Calculated properties

GaP (100)/Cu3NbS4 (100) interface, fit 2
functional: r2SCAN+rVV10
shortest distance across: 2.22 Å